{"compound": "regular Al-O bond near the interface of amorphous Al2O3 on β-Ga2O3(-201)", "system": "1.7 Å into the amorphous Al2O3 from interface 1, total charge 0, reaction: among the atoms of Al-O + H2, a step that breaks Al-O and forms Al-H", "method": "r2SCAN+rVV10", "remark": "one path at one site in one model; an end point may not be fully relaxed; not checked against measurements", "energy of the reaction-path end point relative to the neutral site and H2 at infinite separation [eV]": 2.08}
{"compound": "an O vacancy near the interface of amorphous Al2O3 on amorphous InGa3Zn2O8", "system": "0.4 Å into the amorphous Al2O3 from interface 2, total charge 0, reaction: among the atoms of the O vacancy + H2, a step that breaks Ga-H, Zn-O, Zn-O, O-Al and O-H and forms Ga-H, Zn-O, Zn-O, O-Al, Al-H, Al-O and Al-H", "method": "hybrid DFT (HSE06)", "remark": "one path at one site in one model; not checked against measurements", "energy of the reaction-path end point relative to the neutral site and H2 at infinite separation [eV]": 0.00}
{"compound": "oxygen vacancy (V_O) close to the interface between amorphous HfO2 and amorphous InGa3Zn2O8", "system": "0.7 Å into the amorphous InGa3Zn2O8 from interface 1, total charge 0, reaction: the O vacancy + H2 → 2 H on its cations", "method": "HISS", "remark": "one path at one site in one model; an end point may not be fully relaxed; may include a change elsewhere in the stack; the products have a lower arrangement; not checked against measurements", "energy of the reaction-path end point relative to the neutral site and H2 at infinite separation [eV]": 1.32}
{"compound": "oxygen vacancy (V_O) close to the interface between amorphous HfO2 and amorphous In2O3", "system": "2.0 Å into the amorphous HfO2 from interface 1, total charge 0, reaction: the O vacancy + H2 → 2 H on its cations", "method": "HISS", "remark": "one path at one site in one model; the H2 is bound to the site; not checked against measurements", "energy of the reaction-path end point relative to the neutral site and H2 at infinite separation [eV]": -0.19}
{"compound": "an O vacancy near the interface of amorphous SiO2 on amorphous InGaZnO4", "system": "2.2 Å into the amorphous InGaZnO4 from interface 2, total charge 0, reaction: the O vacancy + H2 → 2 H on its cations", "method": "r2SCAN+rVV10", "remark": "one path at one site in one model; an end point may not be fully relaxed; the products have a lower arrangement; not checked against measurements", "energy of the reaction-path end point relative to the neutral site and H2 at infinite separation [eV]": 0.20}